First-principles data

We ran SevenNet-l3i5 (machine-learned potential) on a 2D sheet of GeBi2Te4 (R-3m) (1 layer thick) (remark: doubtful: it includes the strain energy of another functional's geometry) and found that its E_form is -0.20 eV per atom.

We ran DFT-LDA on the point defect Al_Si in zinc metasilicate (ZnSiO3) (R32) (site fraction 1/8) (remark: doubtful) and found that its cell spin magnetic moment is 0.002 μ_B and its largest local spin magnetic moment μ_spin is 0.000 μ_B.

When the intermetallic NiCu4 (001) surface (C2/m) (d_slab = 10.9 Å) is calculated with DFT (PBE), the average nearest-neighbor distance is 2.490 angstrom, the film thickness (nucleus to nucleus) is 9.558 angstrom and the smallest interatomic separation is 2.456 angstrom.

When the intermetallic WMo2 (001) surface (Fmmm) (d_slab = 13.5 Å) is calculated with DFT (PBE), the average nearest-neighbor distance is 2.694 angstrom, the film thickness (nucleus to nucleus) is 11.05 angstrom and the smallest interatomic separation is 2.669 angstrom.

Experiment gives Al0.5In0.5N (alloy, wurtzite, P63mc) an optical gap of 2.56 eV (film, sputtered on sapphire, degenerate n-type 10^20-10^21 cm-3, Burstein-Moss shifted). When ordered Al0.5In0.5N (R3m) is calculated with DFT (PBEsol), the theoretical bandgap is 0.81 eV.

We ran MACE-MPA-0+D3(BJ) (machine-learned potential) on the neutral point defect V_O (next to 3 Al) in aluminum indium gallium oxide (Al2InGaO6) (P-3m1) (30-atom cell, chemical potentials of the pure elements) and found that its formation energy is 6.90 eV.

When the HfNbCN (11-20) surface (P3m1) (d_slab = 6.2 Å) is calculated with DFT (PBEsol), the electronic DOS in a window of about ±0.2 eV centered on the Fermi energy is 0.594 states/eV per atom.

We ran revPBE on the point defect W_Sn in hafnium tin oxide (HfSnO4) (Cmmm) (+1.6% (100) epitaxial strain ({110} in tetragonal indexing), dopant fraction 1/4) (remark: doubtful: it includes the strain energy of another functional's geometry) and found that its substitutional energy is -0.01 eV.